DFT results

At the r²SCAN+rVV10 with HSE06 band edges level, a ScAs(100) [Fm-3m]/PdSe(001) [P4_2/mbc] Schottky contact (remark: this method failed a lab check: a barrier's change between two metals on one substrate) shows an n-SBH of 0.252 eV and a p-SBH of 0.656 eV. At the r²SCAN+rVV10 with HSE06 band edges level, Cmc21 Bi2GeO5(100) on P-3m1 CaI2(0001) shows a VBM of Bi2GeO5 relative to CaI2 of -1.01 eV and a CBM of Bi2GeO5 relative to CaI2 of -1.75 eV. At the r²SCAN+rVV10 with HSE06 band edges level, HfO2(001) [P4_2/nmc] on BaNiF6(10-10) [R-3m] shows a VBM of HfO2 relative to BaNiF6 of 2.27 eV and a CBM of HfO2 relative to BaNiF6 of 4.59 eV. According to r²SCAN+rVV10, Pm-3m RuAl(100) on I-42d ZnSiAs2(100) has a shortest nearest-neighbour distance across the interface of 2.28 Å and an interface dipole (ID) of -0.194 eV. According to r²SCAN+rVV10 with HSE06 band edges, WSSe on SiH (remark: this method failed a lab check: barrier for holes) has a VBM of SiH relative to WSSe of -0.332 eV. According to r²SCAN+rVV10 with HSE06 band edges, a BN/SnSe2 heterobilayer (remark: this method failed a lab check: barrier for holes) has a VBM of SnSe2 relative to BN of 0.228 eV. At the r²SCAN+rVV10 level, Pd(001) on top of Sr-terminated SrSnO3(010) (remark: this method failed a lab check: a work of adhesion's change between two substrates) shows a work of separation W_sep of 1.14 J m⁻², a work of adhesion (lesser of the work of separation and twice the metal surface energy) of 1.14 J m⁻² and an angle of contact of 117 degrees. At the r²SCAN+rVV10 with HSE06 band edges level, a TaO2(100) [P4_2/mnm]/GaF3(0001) [R-3c] Schottky contact (remark: this method failed a lab check: a barrier's change between two metals on one substrate) shows an n-SBH of 0.940 eV and a p-SBH of 6.82 eV. According to r²SCAN+rVV10, Pnma YF3(010) on F-43m GaP(110) has a work of separation W_sep of 0.295 J m⁻², a shortest nearest-neighbour distance across the interface of 1.91 Å and an interface dipole (ID) of -0.168 eV. At the r²SCAN+rVV10 with HSE06 band edges level, BaO(100) [Fm-3m] on Mg2Ge(111) [Fm-3m] shows a VBM of BaO relative to Mg2Ge of -3.04 eV and a CBM of BaO relative to Mg2Ge of -0.230 eV. At the r²SCAN+rVV10 level, Tl(0001) on top of Sc2Si2O7(110) (remark: this method failed a lab check: a work of adhesion's change between two substrates) shows a work of separation W_sep of 0.380 J m⁻², a work of adhesion (lesser of the work of separation and twice the metal surface energy) of 0.380 J m⁻² and an angle of contact of 101 degrees. At the r²SCAN+rVV10 level, a ZrTe2(0001) [P-3m1]/CoPt(101) [P4/mmm] stack shows a work of separation W_sep of 1.12 J m⁻², a shortest nearest-neighbour distance across the interface of 2.57 Å and a contact potential across the interface of -0.0350 eV.